First-principles data

Crystal & Space group & Case & measured & Functional & Remark & Valence band maximum below the vacuum level [eV] \\
\hline
tetradymite Bi2Te2S & - & free-standing 2D crystal, 1 layer & - & DFT-HSE06 & - & 5.84 \\
Na3AsS4 & P-421c & (001) surface, 10.8 Å film & - & rev-vdW-DF2 & - & 6.10 \\
InGaAlAs3 & - & (11-20) film, about 8 Å thick (on the ordered crystal's own axes), with P for the outermost As & - & PBE+D3 & - & 5.16 \\
InScZnO4(11-20) surface & R3m & 6.8 Å film & - & DFT-PBE & - & 5.32 \\
K2ClI(11-20) surface & R-3m & 11.4 Å film & - & WC & - & 5.02 \\
silicon(IV) oxide(010) surface & Pna21 & 14.1 Å film & SiO2 (amorphous): ionisation energy 9.4 eV & HSE06@PBE & - & 9.42 \\
SnGeSSe & Pmc21 & free-standing 2D crystal, 4 layers & - & DFT (LDA) & doubtful & 4.78 \\
Hf3SiO8(010) surface & Cmmm & 9.9 Å film & - & DFT-PBEsol & - & 7.13 \\
YSc4N5 & C2/m & (100) surface, 14.1 Å film & - & DFT-PBE & - & 3.81 \\
pyrite-type CdS2(001) surface & - & 12.6 Å film & - & DFT-PBE & - & 4.96 \\
alpha-As2Te3 & C2/m & (100) surface, 20.9 Å film & - & DFT-PBEsol & - & 4.85 \\
Si2GeN4(010) surface & P21/m & 7.4 Å film & - & DFT-PBE & - & 5.75 \\